{"formula": "Ni(111)/wz-AlN(0001)/Ni(111) heterostructure under short-circuit conditions", "case": "single-domain film of 8 cation layers, sharp interfaces, fcc Ni electrodes strained to the film lattice, layer 1 at the interface P points away from", "xc": "r2SCAN+rVV10", "remark": "not checked against measurements", "cation–anion polar displacement along the film normal in cation plane 1 [Å]": 0.57, "cation–anion polar displacement along the film normal in cation plane 2 [Å]": 0.59, "cation–anion polar displacement along the film normal in cation plane 3 [Å]": 0.59, "cation–anion polar displacement along the film normal in cation plane 4 [Å]": 0.59, "cation–anion polar displacement along the film normal in cation plane 5 [Å]": 0.59, "cation–anion polar displacement along the film normal in cation plane 6 [Å]": 0.59}
{"formula": "a shorted capacitor of wurtzite AlN (0001) between Cu(001) electrodes", "case": "8 cation planes thick, fcc Cu strained to fit the film, abrupt single-domain model, planes counted from the interface that the polarization points away from", "xc": "r2SCAN+rVV10", "remark": "not checked against measurements; the electrode is strained by up to 6.4%", "cation–anion polar displacement along the film normal in cation plane 1 [Å]": 0.55, "cation–anion polar displacement along the film normal in cation plane 2 [Å]": 0.57, "cation–anion polar displacement along the film normal in cation plane 3 [Å]": 0.58, "cation–anion polar displacement along the film normal in cation plane 4 [Å]": 0.57, "cation–anion polar displacement along the film normal in cation plane 5 [Å]": 0.57, "cation–anion polar displacement along the film normal in cation plane 6 [Å]": 0.57}
{"formula": "short-circuited capacitor of tetragonal P4mm BaTiO3(001) with Ni-terminated NiAl(001) electrodes", "case": "16 cation planes thick, ending in TiO2 below and BaO above, CsCl-type NiAl strained to fit the film, abrupt single-domain model, polarized toward the top interface, planes counted from the interface that the polarization points away from", "xc": "r2SCAN+rVV10", "remark": "not checked against measurements", "cation–anion polar displacement along the film normal in cation plane 1 [Å]": 0.12, "cation–anion polar displacement along the film normal in cation plane 2 [Å]": 0.11, "cation–anion polar displacement along the film normal in cation plane 3 [Å]": 0.14, "cation–anion polar displacement along the film normal in cation plane 4 [Å]": 0.12, "cation–anion polar displacement along the film normal in cation plane 5 [Å]": 0.14, "cation–anion polar displacement along the film normal in cation plane 6 [Å]": 0.13}
{"formula": "ferroelectric Pca2_1 Hf0.5Zr0.5O2(111) film sandwiched between Ru(0001) electrodes under short-circuit conditions", "case": "6 cation planes thick, ordered alloy, hcp Ru strained to fit the film, abrupt single-domain model, polarization counted from cubic fluorite, with Al in place of all the outermost cations and 1/2 O removed for each outermost cation at its top interface, polarized toward the top interface, planes counted from the interface that the polarization points away from", "xc": "r2SCAN+rVV10", "remark": "not checked against measurements", "cation–anion polar displacement along the film normal in cation plane 1 [Å]": 0.15, "cation–anion polar displacement along the film normal in cation plane 2 [Å]": 0.18, "cation–anion polar displacement along the film normal in cation plane 3 [Å]": 0.17, "cation–anion polar displacement along the film normal in cation plane 4 [Å]": 0.18, "cation–anion polar displacement along the film normal in cation plane 5 [Å]": 0.15}
{"formula": "tetragonal KNbO3(001) film (space group P4mm) between two short-circuited NbO2-terminated SrNbO3(001) electrodes", "case": "17 cation planes thick, ending in KO, cubic perovskite SrNbO3 strained to fit the film, abrupt single-domain model, polarity named as it started, planes counted from the interface that the polarization points away from", "xc": "r2SCAN+rVV10", "remark": "not checked against measurements; the film lost most of its polarization as it relaxed", "cation–anion polar displacement along the film normal in cation plane 1 [Å]": 0.19, "cation–anion polar displacement along the film normal in cation plane 2 [Å]": 0.19, "cation–anion polar displacement along the film normal in cation plane 3 [Å]": 0.11, "cation–anion polar displacement along the film normal in cation plane 4 [Å]": 0.16, "cation–anion polar displacement along the film normal in cation plane 5 [Å]": 0.09, "cation–anion polar displacement along the film normal in cation plane 6 [Å]": 0.13}
{"formula": "zero-bias junction of w-AlN(0001) with C-terminated TiC(111) on both sides", "case": "monodomain film of 8 cation layers, rocksalt TiC electrodes strained to the film lattice, sharp interfaces, layer index increasing along P", "xc": "r2SCAN+rVV10", "remark": "not checked against measurements", "cation–anion polar displacement along the film normal in cation plane 1 [Å]": 0.60, "cation–anion polar displacement along the film normal in cation plane 2 [Å]": 0.63, "cation–anion polar displacement along the film normal in cation plane 3 [Å]": 0.62, "cation–anion polar displacement along the film normal in cation plane 4 [Å]": 0.62, "cation–anion polar displacement along the film normal in cation plane 5 [Å]": 0.62, "cation–anion polar displacement along the film normal in cation plane 6 [Å]": 0.62}
{"formula": "a shorted capacitor of tetragonal (P4mm) PbTiO3 (001) between Ir-ended IrAl(001) electrodes", "case": "16 cation planes thick, ending in TiO2 below and PbO above, CsCl-type IrAl strained to fit the film, abrupt single-domain model, polarized away from the top interface, planes counted from the interface that the polarization points away from", "xc": "r2SCAN+rVV10", "remark": "not checked against measurements; the electrode is strained by up to 8.3%", "cation–anion polar displacement along the film normal in cation plane 1 [Å]": 0.49, "cation–anion polar displacement along the film normal in cation plane 2 [Å]": 0.28, "cation–anion polar displacement along the film normal in cation plane 3 [Å]": 0.38, "cation–anion polar displacement along the film normal in cation plane 4 [Å]": 0.29, "cation–anion polar displacement along the film normal in cation plane 5 [Å]": 0.38, "cation–anion polar displacement along the film normal in cation plane 6 [Å]": 0.29}
{"formula": "a shorted capacitor of wurtzite ZnO (0001) between N-ended TaN(111) electrodes", "case": "8 cation planes thick, rock-salt TaN strained to fit the film, abrupt single-domain model, planes counted from the interface that the polarization points away from", "xc": "r2SCAN+rVV10", "remark": "not checked against measurements; an electrode reconstructed", "cation–anion polar displacement along the film normal in cation plane 1 [Å]": 0.66, "cation–anion polar displacement along the film normal in cation plane 2 [Å]": 0.65, "cation–anion polar displacement along the film normal in cation plane 3 [Å]": 0.64, "cation–anion polar displacement along the film normal in cation plane 4 [Å]": 0.64, "cation–anion polar displacement along the film normal in cation plane 5 [Å]": 0.63, "cation–anion polar displacement along the film normal in cation plane 6 [Å]": 0.63}